DFT results

An Ag_Rh center (next to 8 Cu and 4 Rh) in Cu₄Rh₃ (space group #139) (16.7% Ag) was studied in vdW-DF-cx, where its average DOS within approximately ±0.4 eV of the Fermi level equals 0.789 states/eV per atom.
Within PBEsol, a V_W⁰ center in AlWTi₂ (space group #225) (32-atom cell) (remark: doubtful: the average over energy may be far from the value at the Fermi level itself, and can even change the other way) is found to have an average DOS within approximately ±0.4 eV of the Fermi level of 0.724 states/eV per atom.
A W_Ta center in ZnNiRhTa (space group #119) (1 in 8) was studied in HISS (remark: doubtful: the average over energy may be far from the value at the Fermi level itself, and can even change the other way), where its average DOS within approximately ±0.4 eV of the Fermi level equals 0.251 states/eV per atom.
Within r²SCAN, a Taᵢ⁰ center in Ta₃Ba₂NaO₉ (space group #164) (30-atom cell) is found to have an average DOS within approximately ±0.4 eV of the Fermi level of 0.223 states/eV per atom.
Within r²SCAN, a V_Ta⁰ center (site 1 of 3) in CrTa₇ (space group #166) (32-atom cell) is found to have an average DOS within approximately ±0.4 eV of the Fermi level of 1.133 states/eV per atom.
A V_Ir⁰ center in Zn₄Ir₂Ca (space group #139) (28-atom cell) was studied in PBEsol, where its average DOS within approximately ±0.4 eV of the Fermi level equals 0.540 states/eV per atom.
Within r²SCAN, ordered Ba₂IrAl₀.₇₅Ga₀.₂₅ (space group #160) is found to have an average DOS within approximately ±0.4 eV of the Fermi level of 0.895 states/eV per atom and a ΔH_mix relative to Ba₂IrAl (R3m) and Ba₂IrGa (R3m) of -0.535 meV per atom.
Within r²SCAN, Pt₃NiRh₄Ge₄ (space group #215) is found to have an average DOS within approximately ±0.4 eV of the Fermi level of 0.389 states/eV per atom and a ΔH_mix relative to RhPtGe (F4̄3m) and RhNiGe (F4̄3m) of 8.927 meV per atom.
An Al_Ga center (5-fold site) in Ga₂CuPtSr (space group #67) (1 in 12) was studied in PBEsol, where its average DOS within approximately ±0.4 eV of the Fermi level equals 0.469 states/eV per atom.
An I_Te center in Y₈GeTe₃Se₃ (space group #166) (1 in 6) was studied in r²SCAN+D3(BJ), where its average DOS within approximately ±0.4 eV of the Fermi level equals 0.427 states/eV per atom.
Within r²SCAN, a V_Rh⁰ center in Ti2Ni-type RhHf₂ (24-atom cell) is found to have an average DOS within approximately ±0.4 eV of the Fermi level of 0.843 states/eV per atom.
A Sb_Sn center in Sn₂Zr₃Sc (space group #115) (1 in 8) was studied in HSE06, where its average DOS within approximately ±0.4 eV of the Fermi level equals 0.644 states/eV per atom.